DFT results

When B20 PtAl is calculated with LDA, the density of states N(E) averaged over approximately E_F ± 0.4 eV is 0.237 states/eV per atom. When K2 Li1 Sb1 (F-43m) is calculated with HSE06 (remark: without LO-TO splitting), the highest-frequency Γ mode without LO–TO splitting is 199 cm^-1. When Cs2 K1 Rb1 Se2 (P-4m2) is calculated with HSE03+SOC, the bulk modulus is 14 GPa. We ran PET-MAD-S 1.6 (machine-learned potential) on Pt2CuAl (P4mm) (remark: without LO-TO splitting) and found that its highest-frequency Γ mode without LO–TO splitting is 296 cm^-1. We ran LAK on ordered AlAs0.4Sb0.6 (R-3m) and found that its volume is 21.9 Å^3/atom. We ran GW (G0W0 from PBEsol) on alpha-strontium metasilicate and found that its calculated minimum direct band gap is 7.126 eV. When L12 TiPd3 (+3% uniaxial strain along [111]) is calculated with MEAM (force field) (remark: without LO-TO splitting), the highest-frequency Γ mode without LO–TO splitting is 263 cm^-1. We ran MACE-MPA-0 (machine-learned potential) on Be1 Hg1 Mn1 Te3 (Imm2) (remark: not the ground state) and found that its volume is 30.5 Å^3/atom. We ran PET-OMAD-S (machine-learned potential) on Cu3 Na1 S1 Se1 (P3m1) and found that its lowest zone-centre optic mode frequency (negative when imaginary) is 31.62 cm^-1. We ran PBEsol on PtSiS (Pca21) (at 10 GPa) and found that its static dielectric constant is 18.5. We ran r²SCAN on Cl4 K1 Pd1 Rb1 (Pmmm) and found that its electron band mass is 1.18 m_0. When TaNbPt2Pd8 (C2/m) is calculated with PBEsol (remark: without LO-TO splitting), the highest-frequency Γ mode without LO–TO splitting is 219 cm^-1.